DFT results

According to r2SCAN, Sc₂AlN₃ [Cmcm, no. 63] (remark: without LO-TO splitting) has a highest zone-center phonon frequency of 675 cm-1.

According to LDA, ordered Cd₀.₇₅Hg₀.₂₅Te [R3m, no. 160] (at 2 GPa) (remark: without LO-TO splitting) has a highest zone-center phonon frequency of 174 cm-1.

At the r2SCAN level, strontium hexafluorosilicate [Fm3̄m, no. 225] (on the lattice of SrTiF6) (remark: without LO-TO splitting) shows a highest zone-center phonon frequency of 659 cm-1.

According to MACE-MPA-0 (machine-learned potential), ordered Ga₀.₇₅Al₀.₂₅P₀.₇₅Sb₀.₂₅ [Amm2, no. 38] (on the lattice of Ga3AlAs3Sb) (remark: without LO-TO splitting) has a highest zone-center phonon frequency of 331 cm-1.

According to r2SCAN, BeZn₄Te₅ [R3m, no. 160] (remark: without LO-TO splitting) has a highest zone-center phonon frequency of 464 cm-1.

According to PBEsol, AgInSO5 [C2/c] (remark: without LO-TO splitting) has a highest zone-center phonon frequency of 1063 cm-1.

At the SOGGA11 level, half-Heusler TiPtGe (-1% uniaxial strain along [001]) (remark: without LO-TO splitting) shows a highest zone-center phonon frequency of 253 cm-1.

According to PET-OMat-S (machine-learned potential), Ta2W2MoN5 [P3m1] (remark: without LO-TO splitting) has a highest zone-center phonon frequency of 529 cm-1.

According to r2SCAN, BiO2 [C2/c] (+2% uniaxial strain along [001]) (remark: without LO-TO splitting) has a highest zone-center phonon frequency of 662 cm-1.

At the PBEsol level, Mg3ZnO4 [P3m1] (-0.75% biaxial strain in the (0001) plane) (remark: without LO-TO splitting) shows a highest zone-center phonon frequency of 647 cm-1.

At the PBEsol level, CsRb₂LaI₆ [R3, no. 146] (remark: without LO-TO splitting) shows a highest zone-center phonon frequency of 132 cm-1.

According to HSE06, Sn₃InN [Pm3̄m, no. 221] (remark: without LO-TO splitting) has a highest zone-center phonon frequency of 101 cm-1.